Crystal & Space group & Theory & Calculated electronic band gap [eV] \\
\hline
trigonal CsRb$_2$K(TeO$_3$)$_2$ & P$\bar{3}$ & HSE06 & 4.85 \\
Hf2TiSnO8 & P2 & HSE06 & 5.01 \\
trigonal Sr$_2$SbAs$_3$O$_{12}$ & P$\bar{3}$1m & HSE06 & 5.26 \\
InSnF5 & P2/c & HSE06 & 4.30 \\
Zn3Sn5Ge2P6 & I-43m & r2SCAN & 0.60 \\
tetragonal Ni$_3$Pd & P4/nmm & r2SCAN & 0.00 \\
Li2Sr3Al2ON4 & P21/c & r2SCAN & 2.68 \\
Sc3Hf11C13 & P2/m & r2SCAN & 0.00 \\
orthorhombic CuBe$_2$GaTe$_4$ & Pmn2$_1$ & r²SCAN+rVV10 & 1.08 \\
monoclinic Ca$_3$MoO$_6$ & P2$_1$/c & r²SCAN+rVV10 & 2.78 \\
triclinic NaGdGe$_{38}$Se$_8$S$_{32}$ & P1 & r2SCAN & 1.18 \\
monoclinic Cu$_{16}$Cd$_8$Sn$_7$MoTe$_{24}$Se$_7$F & Cm & r²SCAN+rVV10 & 0.00 \\
Sc6HfNb5O24 & P-1 & HSE06 & 1.63 \\
tetragonal ZnMnO$_2$ & I4$_1$/amd & HSE06 & 2.27 \\
orthorhombic ScIrV$_2$O$_8$ & Pnnm & r²SCAN+U & 1.52 \\
rhombohedral Sc$_{16}$SnSi$_{15}$O$_{56}$ & R$\bar{3}$c & HSE06 & 5.67 \\